Calculated properties

Formula	Space group	experimental value	Theory	Remark	ΔEf [eV/atom]
FeNiSbI	P3m1	-	DFT (PBEsol)	-	0.1
Mo₂N	R3̄m, #166	Mo2N (phase not stated): formation enthalpy = -19.5 kcal/mol, or -0.282 eV/atom (298.15 K, combustion calorimetry)	TPSS	doubtful: it includes the strain energy of another functional's geometry	-0.3